Calculated properties

crystal & symmetry & case & functional & result \\
\hline
Y$_{2}$SiGeO$_{7}$ & Cm & ε_[010] = -2%, uniaxial & r2SCAN & length of lattice vector a 6.970 Å; b lattice parameter 8.888 Å; c lattice constant 4.881 Å; crystallographic density D$_{x}$ 4.375 g/cm³; avg. NN distance r$_{NN}$ 1.778 Å; shortest Y–neighbor distance in the first coordination shell 2.212 Å \\
CdNiV$_{3}$O$_{10}$ & C2/m & - & PBE+U & length of lattice vector a 20.66 Å; b lattice parameter 3.615 Å; c lattice constant 10.71 Å; interaxial angle β in the conventional cell 99.50 deg \\